Formula & System & Theory & Remark & Optical effective mass of the holes [m_e] & Unscreened plasma energy [eV] \\
\hline
SiGe:B (F-43m, N_B = 2.2×10²⁰ cm⁻³, 0.926% of Ge sites) & periodically doped ordered alloy, neutral impurities, r2SCAN cell parameters from before doping, excluding SOC & r2SCAN & the same calculation in HSE06 missed its lab check & 0.290 & 1.02 \\
zinc-blende SiC (3C, F-43m) with 6.25% B substitution on the C sublattice (3.0×10²¹ dopants/cm³) & periodic dopants in the neutral charge state, lattice vectors of the r2SCAN-relaxed undoped host, spin-orbit effects omitted & LAK on r²SCAN geometries & the same calculation in HSE06 missed its lab check; the mass is rough, as the band is strongly mixed & 0.732 & 2.39 \\